{"formula": "Zr(O)H + H⁻ channel of DEA to gaseous Zr(O)H2", "xc": "B2GP-PLYP-D3(BJ)//ωB97X-D3(BJ)", "remark": "not checked against measurements", "thermochemical threshold energy at 0 K [eV]": 2.37}
{"formula": "silicon", "case": "vacancy-Cl pair (V_Si–Cl_i), spin state with total moment 1 μB for defect charge +2 and 0 μB for defect charge +1", "xc": "DFT-HSE06", "remark": "may be a broken-symmetry spin state", "mass-weighted displacement ΔQ between the charge states (+2/+1) [amu^½ Å]": 1.53, "largest displacement of an atom between the charge states (+2/+1) [Å]": 0.20}
{"formula": "dissociation of adsorbed cyclo[CH(SiH)CHCHCHCH] into adsorbed Cp and SiH on Si-terminated PtSi(011) (lattice parameters b < a < c)", "xc": "harmonic transition-state theory on RPBE//rev-vdW-DF2", "log10 of the forward rate constant in s⁻¹ (200 °C)": 6.3, "log10 of the forward rate constant in s⁻¹ (300 °C)": 7.7, "log10 of the forward rate constant in s⁻¹ (400 °C)": 8.6, "log10 of the backward rate constant in s⁻¹ (300 °C, per site at unit coverages)": 9.7}
{"formula": "the gas-phase reaction Al(N(CH3)2)2(dmap) → Al(N(CH3)2)2 + dmap", "case": "dmap: 1-dimethylamino-2-propoxide", "xc": "a collision-limit estimate on ωB97M-V//PBE0-D3(BJ) with Lindemann falloff", "remark": "not checked against measurements", "log10 of an upper bound on the rate constant in s⁻¹ (300 °C, in 100 Pa of N2)": -31.3}
{"formula": "gaseous W(CO)3(N2)⁻", "case": "doublet, anion of: tricarbonyl(dinitrogen)tungsten", "xc": "ωB97X-D3(BJ)", "shortest W-C distance (center to ligand) [Å]": 1.918, "longest W-C distance (center to ligand) [Å]": 1.945, "W-N distance (center to ligand) [Å]": 2.099, "smallest C-W-C angle [degrees]": 84, "largest C-W-C angle [degrees]": 85, "smallest C-W-N angle [degrees]": 118}
{"formula": "an adlayer of NO on Hf/N-terminated HfN(100)", "case": "1.03 nm² cell", "xc": "optB88-vdW//rev-vdW-DF2", "remark": "not checked against measurements", "mean adsorption energy per adsorbate (negative if bound) (1.0 per nm²) [eV]": -3.13, "mean adsorption energy per adsorbate (negative if bound) (1.9 per nm²) [eV]": -3.13, "mean adsorption energy per adsorbate (negative if bound) (2.9 per nm²) [eV]": -3.13, "mean adsorption energy per adsorbate (negative if bound) (3.9 per nm²) [eV]": -3.04, "mean adsorption energy per adsorbate (negative if bound) (4.9 per nm²) [eV]": -2.88}
{"formula": "polar Pca2₁ Hf0.5Zr0.5O2 containing Yb on 12.5% of cation sites together with compensating O-site vacancies on 3.12% of O sites", "case": "no applied stress, Hf14Zr14Yb4O62 quasirandom supercell (one configuration), homogeneous reversal via polar-spacer layer interchange", "xc": "DFT-r2SCAN", "remark": "not checked against measurements", "switching barrier [meV per formula unit]": 38.6, "energy of the reversed state relative to the start, with the dopants left in place [meV per formula unit]": 35.8, "spontaneous polarization (half the charge switched along c) [μC/cm²]": 39.9}
{"formula": "NiSi", "sg": "Pnma", "case": "interstitial Si", "xc": "PBEsol + transition-state theory with r²SCAN vibrations", "remark": "the same calculation in r2SCAN missed its lab check on diffusion in compounds; its lowest form is Si on Ni's site plus Ni interstitial", "log10 of the defect's own diffusion coefficient in cm²/s at 300 °C (along a)": -15.8}
{"formula": "hexagonal boron nitride", "sg": "No. 186", "case": "I1 stacking fault on (0001)", "xc": "PBEsol on r²SCAN geometries", "remark": "not checked against measurements", "fault energy [mJ/m²]": -115}
{"formula": "reaction Mo((CH3)3CN)2* → Mo((CH3)3CN)* + (CH3)3CN* on Si-terminated hexagonal MoSi2(10-11)", "xc": "optB88-vdW//rev-vdW-DF2", "remark": "this method puts whole depositions too far uphill", "reaction energy (each species adsorbed separately) [eV]": -0.44}
{"formula": "α-Al2O3", "sg": "R-3c", "case": "vacancy of O, net spin 0 μB at charge 0 and 1 μB at charge -1", "xc": "HISS", "remark": "one charge is never the lowest (negative U); such values missed their lab check", "relaxation energy (charge 0, from the geometry of charge -1) [eV]": 2.02, "Huang Rhys factor (charge 0, from the geometry of charge -1)": 45, "effective phonon energy (charge 0, along the 0/-1 configuration coordinate) [meV]": 39, "effective phonon energy (charge -1, along the 0/-1 configuration coordinate) [meV]": 37, "emission width at 0 K (hole capture at charge -1) [eV]": 0.73}
{"formula": "amorphous Al2O3 film on bixbyite-phase In2O3(001)", "case": "O atom (bonded to 4 Al at 1.75 to 2.05 Å; 4.6 Å into the amorphous Al2O3 from the interface) in a stack", "xc": "r²SCAN ΔSCF on HSE06 geometries", "remark": "atoms' shifts narrowly missed their lab check; one small model of the interface; includes this model's interface dipole", "core-level O 1s binding-energy shift (relative to the mean line inside the bixbyite In2O3) [eV]": 1.39}
{"formula": "a-HfO2 with an areal fluorine density of 6.7×10¹⁴ cm⁻²", "case": "reaction Hf(hfac)3* + F* + Hhfac(g) → Hf(hfac)4* + HF(g) at a top Hf atom (originally bonded to 5 F and 1 O), 1.19 nm^2 surface supercell", "xc": "ωB97M-V//r²SCAN+rVV10", "remark": "not checked against measurements; a state may be metastable; crowded by its periodic images; one patch of a glass that a learned potential made; the surface is metastable, as it has a lower form", "reaction energy of the ligand's uptake [eV]": 1.01}
{"formula": "non-crystalline In–Ga–Zn oxide with [In]:[Ga]:[Zn] = 10:1:1", "case": "O atom (bonded to 4 In; 3.34 Å from the defect) at an O vacancy (charge 0; the missing O was bonded to 3 In; nearest metals In at 1.9 Å, In at 2.0 Å, In at 2.3 Å, In at 3.5 Å and In at 3.8 Å)", "xc": "DFT-r2SCAN", "remark": "such values missed their lab check; a learned potential made the glass; it may ionize in a larger cell", "quadrupole coupling C_Q of ¹⁷O [MHz]": 2.63, "field-gradient asymmetry η": 0.78}
{"formula": "2H-WS2", "sg": "P63/mmc", "case": "C on S's site next to a vacancy of W, 2H polytype, at the measured lattice, charge -2, atom: S with 1 C at 1.79 Å and 2 W at 2.42 to 2.43 Å, 1.8 Å from the defect", "xc": "DFT-r2SCAN", "Bader charge of S (ground state) [e]": -0.26, "change in the Bader charge of S (from the perfect crystal) [e]": 0.43}
{"formula": "fourth intermediate in the aqueous cleavage of the Si-N bond of Si(NH2)2F-NHSiH3 (a cluster model of silicon nitride) by H3PO4", "case": "6 further explicit waters, etchant at 1 mol/L, associative path; at this point: adduct", "xc": "ωB97M-V/SMD//B3LYP-D4", "Si-N Wiberg bond order (bond to the leaving group)": 0.49, "intrinsic atomic orbital charge on the central Si [e]": 1.80, "intrinsic atomic orbital charge on the leaving N [e]": -0.93}
{"formula": "MnS + S⁻ channel of DEA to gaseous MnS2", "xc": "CCSD(T)//ωB97X-D3(BJ)", "remark": "not checked against measurements", "thermochemical threshold energy at 0 K [eV]": 0.79}
{"formula": "α-cristobalite SiO2(101) with 4.9 single silanols per nm²", "case": "band of the rock of CH3 bonded to N (mixed with the antisymmetric deformation of CH3 bonded to N; the highest in wavenumber of 5 such; one mode per cell) at the reacting site after the step O-H* + SiMe2(NMe2)2 → O-SiMe(NMe2)2* + CH4, 1.6 nm² cell", "xc": "rev-vdW-DF2", "remark": "not checked against measurements; the product may have lower forms", "infrared intensity (per cell, field normal to the surface) [km/mol]": 16}
{"formula": "short-circuited Zr(0001)/Hf0.5Zr0.5O2(001)/Zr(0001) capacitor with a polar Pca2_1 film", "case": "single-domain ordered-alloy slab with 8 cation planes, hexagonal close-packed zirconium strained to match it, abrupt contacts, P = 0 for cubic fluorite", "xc": "TASK on r²SCAN+rVV10 geometries", "remark": "the same calculation in r2SCAN+rVV10 missed its lab check; the electrode is strained by up to 6.6%; an electrode reconstructed; includes any change in the interface's bonding", "change in the electron barrier on polarization switching (pointing away from the electrode minus toward it) [eV]": -0.42}
{"formula": "Si-site N complexed with H in the vicinity of the Si(001)–SiO2 interface", "case": "distance from interface 1 into the Si: 2.8 Å", "xc": "DFT-r2SCAN", "remark": "one site in one model; includes a wider rearrangement of the stack; not checked against measurements", "binding energy (positive if bound) relative to a free H atom (charge 0 before and after) [eV]": 3.13, "binding energy (positive if bound) relative to a free H atom (Fermi level at the VBM of Si) [eV]": 3.13, "binding energy (positive if bound) relative to a free H atom (Fermi level at mid-gap of Si) [eV]": 3.08, "binding energy (positive if bound) relative to a free H atom (Fermi level at the CBM of Si) [eV]": 2.70}
{"formula": "Ge_Cu in CuAl2(001) (θ phase, Al-terminated, site depth 3.5 Å)", "xc": "rev-vdW-DF2", "height of Ge above the clean surface's top atoms [Å]": -3.33, "displacement of Ge from the lattice site [Å]": 0.13, "distance from Ge to the nearest Cu [Å]": 2.49, "distance from Ge to the nearest Al [Å]": 2.67, "Bader charge of Ge [e]": -1.64, "largest displacement of a host atom [Å]": 0.25}
{"formula": "clean TiN(100) surface", "case": "reaction SiMe3(NMe2) → C5H14NSi* + H* (by C-H scission, on the surface's metal atoms; SiMe3(NMe2) = (dimethylamino)trimethylsilane), simulation cell cross-section 1.16 nm²", "xc": "r²SCAN+rVV10", "Bader charge of the reacting Ti atom at the transition state [e]": 1.84, "Bader charge of the reacting C atom at the transition state [e]": -1.10, "Bader charge of the reacting H atom at the transition state [e]": -0.21}
{"formula": "Ti", "sg": "P63/mmc", "case": "interstitial Co", "xc": "PBEsol on r²SCAN geometries", "remark": "not checked against measurements", "solution energy (against bulk Co) [eV]": 0.95}
{"formula": "cubic purple gold", "sg": "No. 225", "case": "interstitial C atom (C_i), minimum-energy position, 4 Al and 1 Au around C, diamond as the C reservoir", "xc": "r²SCAN+rVV10 on rescaled r²SCAN geometries", "remark": "not checked against measurements", "solution energy (without zero-point energy) [eV]": 3.21}